Simulation summary

Crystal & Space group & System & Functional & Remark & Result \\
\hline
fluorine atom replacing tellurium in a free-standing 2H-MoTe2 monolayer & - & - & dielectric-dependent range-separated hybrid r2SCAN & such values missed their lab check & transition level above valence band (+1/0) 0.91 eV; transition level below conduction band (+1/0) 0.99 eV; transition level relative to the vacuum level (+1/0) -4.49 eV \\
amorphous SiO2 with 4.1×10¹⁴ OH/cm² & - & reaction O-H* + HfCp(NMe2)3 → O-Hf(C5H5)(NMe2)2* + HNMe2 (HfCp(NMe2)3 = (cyclopentadienyl)tris(dimethylamido)hafnium) at a full inhibitor layer of methanesulfonic acid (bound by MeSO3H + OH* → CH3SO3* + H2O; 3.4 per nm²), less one molecule per cell,, 1.45 nm² supercell & rev-vdW-DF2//r2SCAN+rVV10 & not checked against measurements; one patch of a glass that a learned potential made; the slab has a lower form & reaction energy (from the separated reactants to the separated products) -0.39 eV \\
OsSi & Pm-3m & Os on Si's site & RPBE + dilute-defect thermodynamics & not checked against measurements & effective formation energy at low temperature (stoichiometric crystal) 3.91 eV \\
amorphous Al2O3 with 7.2×10¹⁴ OH/cm² & - & reaction O-H* + WCl5 → O-WCl4* + HCl at a full inhibitor layer of aniline (bound by aniline + OH* → C6H6N* + H2O; 4.5 per nm²), less one molecule per cell,, 10 Pa gas pressure, 1.11 nm² cell & transition-state theory on HSE06-D3(BJ)//r2SCAN+rVV10 & not checked against measurements; a surface atom is drawn up, over an unknown barrier; an unconfirmed saddle; one patch of a glass that a learned potential made; the slab has a lower form; with estimated vibrations & log10 of the net rate per site in s⁻¹, ignoring competing reactions (250 °C) -12.3; log10 of the net rate per site in s⁻¹, ignoring competing reactions (400 °C) -9.7; log10 of the net rate per site in s⁻¹, ignoring competing reactions (550 °C) -8.0 \\